At the PET-OMAD, anharmonic (SCPH), static frequency at 300 K, on a structure that the potential relaxed and DFT didn't level, RbCdScTe3 [Cmcm, orthorhombic] (temperature: 300) shows a static ω(Γ) of the lowest optical branch at T = 300 K (SCPH, MLIP) of 34 cm-1.
According to PET-MAD, anharmonic (SCPH), static frequency at 300 K, on a structure that the potential relaxed and DFT didn't, Zn2SbN3 (zinc antimony nitride) [Imm2, orthorhombic] (temperature: 300) has a static ω(Γ) of the lowest optical branch at T = 300 K (SCPH, MLIP) of 131 cm-1.
According to PET-OMAD, anharmonic (SCPH), static frequency at 300 K (on a structure that the potential relaxed and DFT didn't), CsScO2 [Fd-3m, cubic] (temperature: 300) has a static ω(Γ) of the lowest optical branch at T = 300 K (SCPH, MLIP) of -79 cm-1.
At the PET-OMAD, anharmonic (SCPH), static frequency at 300 K (on a structure that the potential relaxed and DFT didn't) level, Na3AuTe [P4/nmm, tetragonal] (temperature: 300) shows a static ω(Γ) of the lowest optical branch at T = 300 K (SCPH, MLIP) of 16 cm-1.
According to PET-OMAD, anharmonic (SCPH), static frequency at 300 K (on a structure that the potential relaxed and DFT didn't), CsCuBr2 [I-4m2, tetragonal] (temperature: 300) has a static ω(Γ) of the lowest optical branch at T = 300 K (SCPH, MLIP) of 56 cm-1.
According to PET-OMat, anharmonic (SCPH), static frequency at 300 K, on a structure that the potential relaxed and DFT didn't, HfOSe [P4/nmm, tetragonal] (temperature: 300) has a static ω(Γ) of the lowest optical branch at T = 300 K (SCPH, MLIP) of 104 cm-1.
At the PET-OMAD, anharmonic (SCPH), static frequency at 300 K, on a structure that the potential relaxed and DFT didn't level, MgZn2-type ScTc2 (temperature: 300) shows a static ω(Γ) of the lowest optical branch at T = 300 K (SCPH, MLIP) of 97 cm-1.
At the PET-OMAD, anharmonic (SCPH), static frequency at 300 K (on a structure that the potential relaxed and DFT didn't) level, CsBiF4 [R-3m] (temperature: 300) shows a static ω(Γ) of the lowest optical branch at T = 300 K (SCPH, MLIP) of 13 cm-1.
At the PET-OMAD, anharmonic (SCPH), static frequency at 300 K (on a structure that the potential relaxed and DFT didn't) level, CsCd4P3 [P4/mmm, tetragonal] (temperature: 300) shows a static ω(Γ) of the lowest optical branch at T = 300 K (SCPH, MLIP) of 38 cm-1.
At the PET-MAD, anharmonic (SCPH), static frequency at 300 K, on a structure that the potential relaxed and DFT didn't level, Th2SnPo [R-3m] (temperature: 300) shows a static ω(Γ) of the lowest optical branch at T = 300 K (SCPH, MLIP) of 84 cm-1.
At the PET-OMAD, anharmonic (SCPH), static frequency at 300 K (on a structure that the potential relaxed and DFT didn't) level, NaAlSn [P4/nmm, tetragonal] (temperature: 300) shows a static ω(Γ) of the lowest optical branch at T = 300 K (SCPH, MLIP) of 39 cm-1.
At the PET-MAD, anharmonic (SCPH), static frequency at 300 K, on a structure that the potential relaxed and DFT didn't level, Al2SnAs2 [Pnma, orthorhombic] (temperature: 300) shows a static ω(Γ) of the lowest optical branch at T = 300 K (SCPH, MLIP) of 30 cm-1.
At the PET-OMat, anharmonic (SCPH), static frequency at 300 K (on a structure that the potential relaxed and DFT didn't) level, HgNiF6 [R-3, rhombohedral] (temperature: 300) shows a static ω(Γ) of the lowest optical branch at T = 300 K (SCPH, MLIP) of 95 cm-1.
According to PET-OMAD, anharmonic (SCPH), static frequency at 300 K (on a structure that the potential relaxed and DFT didn't), LiSbTe2 [R-3m, rhombohedral] (temperature: 300) has a static ω(Γ) of the lowest optical branch at T = 300 K (SCPH, MLIP) of 57 cm-1.
According to PET-OMAD, anharmonic (SCPH), static frequency at 300 K (on a structure that the potential relaxed and DFT didn't), LiCaI3 [R3c, rhombohedral] (temperature: 300) has a static ω(Γ) of the lowest optical branch at T = 300 K (SCPH, MLIP) of 36 cm-1.
According to PET-OMAD, anharmonic (SCPH), static frequency at 300 K (on a structure that the potential relaxed and DFT didn't), Ag2SrSiTe4 [I-42m, tetragonal] (temperature: 300) has a static ω(Γ) of the lowest optical branch at T = 300 K (SCPH, MLIP) of -21 cm-1.
At the PET-OMAD, anharmonic (SCPH), static frequency at 300 K (on a structure that the potential relaxed and DFT didn't) level, KBiF6 [R-3] (temperature: 300) shows a static ω(Γ) of the lowest optical branch at T = 300 K (SCPH, MLIP) of 50 cm-1.
At the PET-OMAD, anharmonic (SCPH), static frequency at 300 K (on a structure that the potential relaxed and DFT didn't) level, A15 Nb3Pt [Pm-3n] (temperature: 300) shows a static ω(Γ) of the lowest optical branch at T = 300 K (SCPH, MLIP) of 91 cm-1.
According to PET-MAD, anharmonic (SCPH), static frequency at 300 K, on a structure that the potential relaxed and DFT didn't, Na2Li2Ag2Se3 [I4mm, tetragonal] (temperature: 300) has a static ω(Γ) of the lowest optical branch at T = 300 K (SCPH, MLIP) of 40 cm-1.
According to PET-OMAD, anharmonic (SCPH), static frequency at 300 K (on a structure that the potential relaxed and DFT didn't), MgSn4Te5 [I4/m, tetragonal] (temperature: 300) has a static ω(Γ) of the lowest optical branch at T = 300 K (SCPH, MLIP) of 38 cm-1.
At the PET-OMAD, anharmonic (SCPH), static frequency at 300 K (on a structure that the potential relaxed and DFT didn't) level, KCdF3 (potassium cadmium trifluoride) [R-3c, rhombohedral] (temperature: 300) shows a static ω(Γ) of the lowest optical branch at T = 300 K (SCPH, MLIP) of 29 cm-1.
At the PET-OMAD, anharmonic (SCPH), static frequency at 300 K (on a structure that the potential relaxed and DFT didn't) level, LiAgBr2 [R-3m, rhombohedral] (temperature: 300) shows a static ω(Γ) of the lowest optical branch at T = 300 K (SCPH, MLIP) of 48 cm-1.
At the PET-OMAD, anharmonic (SCPH), static frequency at 300 K (on a structure that the potential relaxed and DFT didn't) level, NaZnSb (sodium zinc antimonide) [P63mc, hexagonal] (temperature: 300) shows a static ω(Γ) of the lowest optical branch at T = 300 K (SCPH, MLIP) of 74 cm-1.
According to PET-MAD, anharmonic (SCPH), static frequency at 300 K, on a structure that the potential relaxed and DFT didn't, CsNaSiF6 [F-43m] (temperature: 300) has a static ω(Γ) of the lowest optical branch at T = 300 K (SCPH, MLIP) of 112 cm-1.
According to PET-OMAD, anharmonic (SCPH), static frequency at 300 K (on a structure that the potential relaxed and DFT didn't), SrBr2 [Fm-3m] (temperature: 300) has a static ω(Γ) of the lowest optical branch at T = 300 K (SCPH, MLIP) of 94 cm-1.
At the PET-OMAD, anharmonic (SCPH), static frequency at 300 K, on a structure that the potential relaxed and DFT didn't level, HgIn2S4 [Fd-3m] (temperature: 300) shows a static ω(Γ) of the lowest optical branch at T = 300 K (SCPH, MLIP) of 43 cm-1.
At the PET-OMAD, anharmonic (SCPH), static frequency at 300 K (on a structure that the potential relaxed and DFT didn't) level, LiCd4P3 [R3m] (temperature: 300) shows a static ω(Γ) of the lowest optical branch at T = 300 K (SCPH, MLIP) of 36 cm-1.
According to PET-MAD, anharmonic (SCPH), static frequency at 300 K, on a structure that the potential relaxed and DFT didn't, suredaite (PbSnS3) (temperature: 300) has a static ω(Γ) of the lowest optical branch at T = 300 K (SCPH, MLIP) of 27 cm-1.
At the PET-OMat, anharmonic (SCPH), static frequency at 300 K, on a structure that the potential relaxed and DFT didn't level, Sr2Y2P3H [R-3m, rhombohedral] (temperature: 300) shows a static ω(Γ) of the lowest optical branch at T = 300 K (SCPH, MLIP) of 55 cm-1.
According to PET-OMAD, anharmonic (SCPH), static frequency at 300 K (on a structure that the potential relaxed and DFT didn't), beta-palladium monohydride (temperature: 300) has a static ω(Γ) of the lowest optical branch at T = 300 K (SCPH, MLIP) of 461 cm-1.
According to PET-OMAD, anharmonic (SCPH), static frequency at 300 K, on a structure that the potential relaxed and DFT didn't, HgAl2Te4 [I-4] (temperature: 300) has a static ω(Γ) of the lowest optical branch at T = 300 K (SCPH, MLIP) of 38 cm-1.
According to PET-OMAD, anharmonic (SCPH), static frequency at 300 K (on a structure that the potential relaxed and DFT didn't), AgCaBr3 [P-6c2] (temperature: 300) has a static ω(Γ) of the lowest optical branch at T = 300 K (SCPH, MLIP) of 33 cm-1.